Sc$_2$PtCu$_2$ (space group I4/mmm, tetragonal) | SOGGA (remark: doubtful: it includes the strain energy of another functional's geometry) | heat of formation -0.60 eV per atom
CGa4Cl6O (space group R3m) | rVV10 | heat of formation -0.93 eV per atom
ZrMoWN$_3$ (space group Imm2, orthorhombic) | DFT (PBEsol) | heat of formation -0.63 eV per atom
Pb₆Zn₂TeSSe₆ (space group I4mm) | DFT (PBEsol) | heat of formation -0.39 eV per atom
Mg$_5$CrNi$_2$O$_8$ (space group P4/mmm, tetragonal) | DFT (r2SCAN) | heat of formation -2.36 eV per atom
C$_{13}$H$_{17}$Br$_2$N$_5$O$_2$Pt (space group P$\bar{1}$, triclinic) | DFT (LDA) (remark: doubtful: it includes the strain energy of another functional's geometry) | heat of formation -0.30 eV per atom
PtZr (space group Pm$\bar{3}$m, cubic) | PET-OMat-S (machine-learned potential) | heat of formation -0.94 eV per atom [experiment: PtZr (Cmcm): formation enthalpy = -190 kJ/mol, or -0.99 eV/atom]
YNiZn$_4$ (space group F$\bar{4}$3m, cubic) | MACE-MPA-0 (machine-learned potential) | heat of formation -0.19 eV per atom
PdNi (space group Cmcm, orthorhombic), FM spin arrangement | LAK (remark: doubtful: it includes the strain energy of another functional's geometry) | heat of formation 0.10 eV per atom
Ti2CrIr2NiIn2 (space group P-4m2) | DFT (PBEsol) | heat of formation -0.36 eV per atom
MgRu$_2$P (space group Cmcm, orthorhombic) | DFT (PBEsol) | heat of formation -0.46 eV per atom
Ta$_5$Cr$_4$ (space group I4/mmm, tetragonal) | PET-OMat-S (machine-learned potential) | heat of formation 0.02 eV per atom
CaYLi$_2$Sn$_2$ (space group P$\bar{3}$m1, trigonal) | SOGGA | heat of formation -0.65 eV per atom
Rb$_2$AgNiF$_6$ (space group Fm$\bar{3}$m, cubic) | DFT (PBEsol) | heat of formation -2.05 eV per atom
Cs$_2$RhI$_5$ (space group P4/mmm, tetragonal) | revTPSS (remark: doubtful: it includes the strain energy of another functional's geometry) | heat of formation -0.99 eV per atom
GaAlBSb$_3$ (space group Cc, monoclinic), P1 ordering, 71% unlike pairs | hybrid DFT (HSE06) | heat of formation 0.01 eV per atom
Ti$_2$W$_2$N$_3$ (space group I4/mmm, tetragonal) | PET-OMat-S (machine-learned potential) | heat of formation -0.96 eV per atom
Ca$_2$PtNiO$_6$ (space group R$\bar{3}$, rhombohedral) | DFT (r2SCAN) (remark: doubtful: it includes the strain energy of another functional's geometry) | heat of formation -1.78 eV per atom
Sn$_3$Si$_4$Ge$_7$ (space group R3m, rhombohedral), R3m ordering, 43% unlike pairs | DFT (PBEsol) | heat of formation 0.08 eV per atom
TaWO$_5$ (space group C2/c, monoclinic) | DFT (r2SCAN) | heat of formation -2.56 eV per atom
Sr3Mg2Bi4 (space group C2/m) | DFT (LDA) (remark: doubtful: it includes the strain energy of another functional's geometry) | heat of formation -0.78 eV per atom
CoAl7 (space group Fm-3m) | hybrid DFT (HSE06) (remark: doubtful: it includes the strain energy of another functional's geometry) | heat of formation 0.03 eV per atom
LiBiO3 (space group R3c) | DFT (LDA) (remark: doubtful: it includes the strain energy of another functional's geometry) | heat of formation -1.52 eV per atom
Co$_5$Ir (space group P4/mmm, tetragonal) | r2SCAN+rVV10 (remark: doubtful: it includes the strain energy of another functional's geometry) | heat of formation 0.03 eV per atom